{"compound": "tetragonal Ti₄WRu₃", "space_group": "P4/mmm", "method": "SG4", "D(E) averaged from about 0.2 eV below to about 0.2 eV above EF [states/eV per atom]": 0.532}